Simulation summary

Ge1 Ir1 Pr1 (space group Pnma, no. 62)
functional: r2SCAN meta-GGA
ΔEf: -0.86 eV atom⁻¹

Co2 F11 Pb2 Rb1 (space group Imm2, no. 44)
functional: r²SCAN+U
ΔEf: -2.44 eV atom⁻¹

Ca3CuAl4 (space group Pmmn)
functional: r2SCAN meta-GGA
ΔEf: -0.28 eV atom⁻¹

double perovskite Sr2ScTaO6 (space group P21/c, no. 14)
functional: r2SCAN meta-GGA
ΔEf: -3.50 eV atom⁻¹

Al8 Co2 Pr1 (space group Pbam, no. 55)
functional: r2SCAN meta-GGA
ΔEf: -0.44 eV atom⁻¹

KNa4BiO5 (space group C2/m)
functional: r2SCAN meta-GGA
ΔEf: -1.46 eV atom⁻¹

Ba1 Fe1 Np1 O5 (space group C2/c, no. 15)
functional: r²SCAN+U
ΔEf: -2.84 eV atom⁻¹

AgAu4 (space group I4/m)
functional: r2SCAN meta-GGA
ΔEf: -0.04 eV atom⁻¹

B2 O6 Sr1 Th1 (space group R-3, no. 148)
functional: r2SCAN meta-GGA
ΔEf: -3.25 eV atom⁻¹

Nb2 V1 W1 (space group P4/mmm, no. 123)
functional: r2SCAN meta-GGA
ΔEf: -0.01 eV atom⁻¹

Na2PbHfTe4 (space group P2/m)
functional: r²SCAN+rVV10
ΔEf: -0.91 eV atom⁻¹

Ra3SiO5 (space group I4/mcm)
functional: r2SCAN meta-GGA
ΔEf: -3.02 eV atom⁻¹

Pt1 Rh1 Sr6 (space group Amm2, no. 38)
functional: r²SCAN+rVV10
ΔEf: -0.33 eV atom⁻¹

Cr1 F5 K2 O1 (space group Cmcm, no. 63)
functional: r²SCAN+U
ΔEf: -2.74 eV atom⁻¹

Al1 Fe6 Si1 (space group P4/mmm, no. 123)
functional: r2SCAN meta-GGA
ΔEf: -0.18 eV atom⁻¹

Ge1 O3 Sn1 (space group P21/c, no. 14)
functional: r²SCAN+rVV10
ΔEf: -1.61 eV atom⁻¹

Pd1 Zn3 (space group I4/mmm, no. 139)
functional: r2SCAN meta-GGA
ΔEf: -0.38 eV atom⁻¹

Ag6 F12 Sc1 (space group R-3, no. 148)
functional: r2SCAN meta-GGA
ΔEf: -1.89 eV atom⁻¹

Mg1 Ti2 Zr3 (space group P4/mmm, no. 123)
functional: r2SCAN meta-GGA
ΔEf: 0.04 eV atom⁻¹

C10H8I2N2Pd (space group C2/c)
functional: r²SCAN+rVV10
ΔEf: -0.04 eV atom⁻¹

Br12 Mg5 Sn1 (space group C2/m, no. 12)
functional: r²SCAN+rVV10
ΔEf: -1.54 eV atom⁻¹

Ag4 Ca3 Sr3 (space group Amm2, no. 38)
functional: r2SCAN meta-GGA
ΔEf: -0.24 eV atom⁻¹

Al3 Au4 Ca2 Sn1 (space group P-4m2, no. 115)
functional: r2SCAN meta-GGA
ΔEf: -0.64 eV atom⁻¹

C2 K1 N7 O2 (space group P21/c, no. 14)
functional: r2SCAN meta-GGA
ΔEf: 0.02 eV atom⁻¹